Relaxed structures from a DFT study of cyclo[C(O)CCH2CHCHCHCHCH] adsorbed on Rh(100)

They can include metastable forms and reference structures, such as a clean host or a free molecule. Learned potentials proposed many of the starting structures, and made any amorphous part.

A slab (C8H7ORh80), relaxed in rev-vdW-DF2 with the first 48 atoms held:
96
Lattice="10.7803 0 0 0 10.7803 0 0 0 25" pbc="T T F"
Rh 0 0 6
Rh 2.695 0 6
Rh 5.39 0 6
Rh 8.085 0 6
Rh 0 2.695 6
Rh 2.695 2.695 6
Rh 5.39 2.695 6
Rh 8.085 2.695 6
Rh 0 5.39 6
Rh 2.695 5.39 6
Rh 5.39 5.39 6
Rh 8.085 5.39 6
Rh 0 8.085 6
Rh 2.695 8.085 6
Rh 5.39 8.085 6
Rh 8.085 8.085 6
Rh 1.347 1.347 7.906
Rh 4.043 1.347 7.906
Rh 6.738 1.347 7.906
Rh 9.433 1.347 7.906
Rh 1.347 4.043 7.906
Rh 4.043 4.043 7.906
Rh 6.738 4.043 7.906
Rh 9.433 4.043 7.906
Rh 1.347 6.738 7.906
Rh 4.043 6.738 7.906
Rh 6.738 6.738 7.906
Rh 9.433 6.738 7.906
Rh 1.347 9.433 7.906
Rh 4.043 9.433 7.906
Rh 6.738 9.433 7.906
Rh 9.433 9.433 7.906
Rh 0 0 9.811
Rh 2.695 0 9.811
Rh 5.39 0 9.811
Rh 8.085 0 9.811
Rh 0 2.695 9.811
Rh 2.695 2.695 9.811
Rh 5.39 2.695 9.811
Rh 8.085 2.695 9.811
Rh 0 5.39 9.811
Rh 2.695 5.39 9.811
Rh 5.39 5.39 9.811
Rh 8.085 5.39 9.811
Rh 0 8.085 9.811
Rh 2.695 8.085 9.811
Rh 5.39 8.085 9.811
Rh 8.085 8.085 9.811
Rh 4.028 1.349 11.732
Rh 6.734 1.347 11.717
Rh 9.441 1.347 11.743
Rh 4.023 4.041 11.745
Rh 6.742 4.04 11.715
Rh 9.45 4.053 11.745
Rh 1.365 6.733 11.722
Rh 4.064 6.715 11.712
Rh 6.745 6.73 11.716
Rh 9.446 6.733 11.728
Rh 1.344 9.446 11.724
Rh 4.039 9.439 11.722
Rh 6.718 9.426 11.734
Rh 9.419 9.444 11.73
Rh 1.336 1.341 11.762
Rh 1.349 4.057 11.769
Rh 5.373 0.015 13.547
Rh 8.047 0.009 13.548
Rh 5.387 2.683 13.546
Rh 5.43 5.356 13.529
Rh 8.075 8.079 13.531
Rh 10.716 0.057 13.643
Rh 2.701 2.664 13.569
Rh 8.077 2.704 13.55
Rh 10.774 2.717 13.566
Rh 8.088 5.392 13.552
Rh 2.736 8.084 13.612
Rh 5.43 8.086 13.581
Rh 10.758 8.084 13.565
Rh 0.019 5.437 13.662
Rh 2.748 5.401 13.676
Rh 2.658 10.741 13.691
C 2.163 9.346 15.115
C 3.748 7.643 15.448
C 0.728 9.15 15.421
H 4.873 7.61 15.525
C 3.214 6.283 15.626
O 0.005 10.245 15.609
C 1.854 5.831 15.739
C 0.545 6.47 15.687
C 0.089 7.861 15.676
H 3.946 5.554 16.005
H 9.861 7.986 16.089
H 1.781 4.824 16.16
H 10.562 5.829 16.151
C 3.156 8.864 16.162
H 3.945 9.609 16.343
H 2.68 8.61 17.126

A slab (C8H7ORh80), relaxed in rev-vdW-DF2 with the first 48 atoms held:
96
Lattice="10.7803 0 0 0 10.7803 0 0 0 25" pbc="T T F"
Rh 0 0 6
Rh 2.695 0 6
Rh 5.39 0 6
Rh 8.085 0 6
Rh 0 2.695 6
Rh 2.695 2.695 6
Rh 5.39 2.695 6
Rh 8.085 2.695 6
Rh 0 5.39 6
Rh 2.695 5.39 6
Rh 5.39 5.39 6
Rh 8.085 5.39 6
Rh 0 8.085 6
Rh 2.695 8.085 6
Rh 5.39 8.085 6
Rh 8.085 8.085 6
Rh 1.347 1.347 7.906
Rh 4.043 1.347 7.906
Rh 6.738 1.347 7.906
Rh 9.433 1.347 7.906
Rh 1.347 4.043 7.906
Rh 4.043 4.043 7.906
Rh 6.738 4.043 7.906
Rh 9.433 4.043 7.906
Rh 1.347 6.738 7.906
Rh 4.043 6.738 7.906
Rh 6.738 6.738 7.906
Rh 9.433 6.738 7.906
Rh 1.347 9.433 7.906
Rh 4.043 9.433 7.906
Rh 6.738 9.433 7.906
Rh 9.433 9.433 7.906
Rh 0 0 9.811
Rh 2.695 0 9.811
Rh 5.39 0 9.811
Rh 8.085 0 9.811
Rh 0 2.695 9.811
Rh 2.695 2.695 9.811
Rh 5.39 2.695 9.811
Rh 8.085 2.695 9.811
Rh 0 5.39 9.811
Rh 2.695 5.39 9.811
Rh 5.39 5.39 9.811
Rh 8.085 5.39 9.811
Rh 0 8.085 9.811
Rh 2.695 8.085 9.811
Rh 5.39 8.085 9.811
Rh 8.085 8.085 9.811
Rh 1.334 1.339 11.729
Rh 4.056 1.337 11.732
Rh 6.741 1.342 11.736
Rh 1.349 4.044 11.719
Rh 4.042 4.048 11.715
Rh 6.737 4.037 11.718
Rh 9.435 4.036 11.72
Rh 1.355 6.741 11.732
Rh 6.716 6.732 11.71
Rh 9.459 6.735 11.716
Rh 4.055 6.759 11.747
Rh 4.044 9.436 11.729
Rh 9.416 1.33 11.759
Rh 1.333 9.434 11.751
Rh 6.743 9.452 11.75
Rh 9.439 9.453 11.754
Rh 2.703 0.015 13.531
Rh 0.015 2.728 13.536
Rh 2.697 2.702 13.546
Rh 5.383 2.711 13.544
Rh 8.078 2.732 13.539
Rh 0.007 5.389 13.547
Rh 2.695 5.386 13.55
Rh 8.089 5.383 13.527
Rh 8.08 7.991 13.522
Rh 2.691 8.079 13.546
Rh 5.335 0.06 13.612
Rh 5.389 5.376 13.55
Rh 5.375 8.055 13.629
Rh 10.773 8.093 13.648
Rh 0.049 0.044 13.701
Rh 8.092 0.033 13.886
C 8.071 8.838 15.229
O 5.754 9.579 15.28
C 7.06 9.813 15.512
C 10.521 8.585 15.716
C 0.215 9.959 15.723
C 10.264 0.416 15.793
C 8.854 0.846 15.833
C 7.512 0.336 15.947
H 8.838 1.937 15.986
H 1.277 10.075 15.969
H 0.128 1.255 16.085
H 6.739 1.073 16.189
H 0.462 7.885 16.163
C 9.102 8.413 16.228
H 8.914 7.346 16.439
H 8.975 8.957 17.187

A slab (C8H7ORh80), relaxed in rev-vdW-DF2 with the first 48 atoms held:
96
Lattice="10.7803 0 0 0 10.7803 0 0 0 25" pbc="T T F"
Rh 0 0 6
Rh 2.695 0 6
Rh 5.39 0 6
Rh 8.085 0 6
Rh 0 2.695 6
Rh 2.695 2.695 6
Rh 5.39 2.695 6
Rh 8.085 2.695 6
Rh 0 5.39 6
Rh 2.695 5.39 6
Rh 5.39 5.39 6
Rh 8.085 5.39 6
Rh 0 8.085 6
Rh 2.695 8.085 6
Rh 5.39 8.085 6
Rh 8.085 8.085 6
Rh 1.347 1.347 7.906
Rh 4.043 1.347 7.906
Rh 6.738 1.347 7.906
Rh 9.433 1.347 7.906
Rh 1.347 4.043 7.906
Rh 4.043 4.043 7.906
Rh 6.738 4.043 7.906
Rh 9.433 4.043 7.906
Rh 1.347 6.738 7.906
Rh 4.043 6.738 7.906
Rh 6.738 6.738 7.906
Rh 9.433 6.738 7.906
Rh 1.347 9.433 7.906
Rh 4.043 9.433 7.906
Rh 6.738 9.433 7.906
Rh 9.433 9.433 7.906
Rh 0 0 9.811
Rh 2.695 0 9.811
Rh 5.39 0 9.811
Rh 8.085 0 9.811
Rh 0 2.695 9.811
Rh 2.695 2.695 9.811
Rh 5.39 2.695 9.811
Rh 8.085 2.695 9.811
Rh 0 5.39 9.811
Rh 2.695 5.39 9.811
Rh 5.39 5.39 9.811
Rh 8.085 5.39 9.811
Rh 0 8.085 9.811
Rh 2.695 8.085 9.811
Rh 5.39 8.085 9.811
Rh 8.085 8.085 9.811
Rh 4.044 1.34 11.736
Rh 6.73 1.338 11.725
Rh 9.46 1.337 11.731
Rh 1.344 1.352 11.744
Rh 6.718 4.068 11.693
Rh 9.454 4.063 11.71
Rh 1.328 6.709 11.745
Rh 4.038 6.738 11.721
Rh 9.429 6.739 11.738
Rh 6.739 6.751 11.725
Rh 1.347 9.425 11.721
Rh 4.056 9.441 11.735
Rh 9.415 9.437 11.742
Rh 1.346 4.027 11.761
Rh 4.051 4.026 11.75
Rh 6.75 9.446 11.752
Rh 8.052 2.736 13.461
Rh 5.383 5.417 13.54
Rh 10.779 8.085 13.549
Rh 0.026 10.718 13.546
Rh 2.717 2.68 13.556
Rh 2.709 5.391 13.551
Rh 10.778 5.477 13.643
Rh 2.699 8.083 13.552
Rh 5.392 8.081 13.551
Rh 8.079 8.072 13.568
Rh 2.695 10.768 13.55
Rh 5.383 10.769 13.58
Rh 8.112 0.045 13.717
Rh 0.015 2.571 13.706
Rh 5.412 2.726 13.664
Rh 8.063 5.388 13.662
C 8.133 3.952 15.105
O 10.578 4.063 15.254
C 9.437 3.347 15.357
C 6.085 1.437 15.599
C 7.298 0.61 15.657
C 8.739 0.817 15.707
C 9.673 1.947 15.672
C 5.896 2.856 15.731
H 5.199 0.852 15.891
C 7.023 3.797 16.131
H 7.049 10.41 16.084
H 10.615 1.755 16.201
H 4.929 3.125 16.179
H 9.229 10.737 16.179
H 6.584 4.792 16.316
H 7.448 3.458 17.098

A slab (C8H7ORh80), relaxed in rev-vdW-DF2 with the first 48 atoms held:
96
Lattice="10.7803 0 0 0 10.7803 0 0 0 25" pbc="T T F"
Rh 0 0 6
Rh 2.695 0 6
Rh 5.39 0 6
Rh 8.085 0 6
Rh 0 2.695 6
Rh 2.695 2.695 6
Rh 5.39 2.695 6
Rh 8.085 2.695 6
Rh 0 5.39 6
Rh 2.695 5.39 6
Rh 5.39 5.39 6
Rh 8.085 5.39 6
Rh 0 8.085 6
Rh 2.695 8.085 6
Rh 5.39 8.085 6
Rh 8.085 8.085 6
Rh 1.347 1.347 7.906
Rh 4.043 1.347 7.906
Rh 6.738 1.347 7.906
Rh 9.433 1.347 7.906
Rh 1.347 4.043 7.906
Rh 4.043 4.043 7.906
Rh 6.738 4.043 7.906
Rh 9.433 4.043 7.906
Rh 1.347 6.738 7.906
Rh 4.043 6.738 7.906
Rh 6.738 6.738 7.906
Rh 9.433 6.738 7.906
Rh 1.347 9.433 7.906
Rh 4.043 9.433 7.906
Rh 6.738 9.433 7.906
Rh 9.433 9.433 7.906
Rh 0 0 9.811
Rh 2.695 0 9.811
Rh 5.39 0 9.811
Rh 8.085 0 9.811
Rh 0 2.695 9.811
Rh 2.695 2.695 9.811
Rh 5.39 2.695 9.811
Rh 8.085 2.695 9.811
Rh 0 5.39 9.811
Rh 2.695 5.39 9.811
Rh 5.39 5.39 9.811
Rh 8.085 5.39 9.811
Rh 0 8.085 9.811
Rh 2.695 8.085 9.811
Rh 5.39 8.085 9.811
Rh 8.085 8.085 9.811
Rh 4.045 1.34 11.735
Rh 6.728 1.334 11.734
Rh 9.442 1.342 11.726
Rh 1.343 4.04 11.729
Rh 4.025 4.029 11.738
Rh 9.431 4.038 11.714
Rh 6.732 4.05 11.713
Rh 1.341 6.734 11.715
Rh 4.043 6.738 11.727
Rh 9.423 6.741 11.715
Rh 6.715 6.758 11.743
Rh 1.343 9.442 11.739
Rh 4.037 9.444 11.744
Rh 6.748 9.436 11.732
Rh 9.451 9.447 11.738
Rh 1.363 1.336 11.764
Rh 8.111 0.006 13.543
Rh 5.415 2.719 13.545
Rh 8.075 2.699 13.541
Rh 10.728 2.721 13.535
Rh 2.683 5.415 13.548
Rh 5.389 5.379 13.549
Rh 8.084 5.388 13.548
Rh 10.771 5.39 13.54
Rh 8.088 8.08 13.542
Rh 10.756 8.052 13.533
Rh 5.439 0.067 13.61
Rh 2.725 2.755 13.603
Rh 5.383 8.026 13.617
Rh 2.668 8.075 13.588
Rh 0.003 10.747 13.726
Rh 2.75 0.079 13.834
C 2.638 9.254 15.189
O 5.097 9.458 15.171
H 2.058 2.514 15.32
C 2.126 1.351 15.429
C 3.874 9.909 15.548
C 0.703 0.904 15.578
C 0.369 10.315 15.807
H 10.743 1.661 15.885
H 0.928 8.26 16.017
C 1.418 9.25 16.098
H 10.177 10.121 16.273
C 3.887 0.11 16.65
C 3.022 1.132 16.613
H 1.735 9.35 17.157
H 2.946 1.842 17.445
H 4.579 10.724 17.48
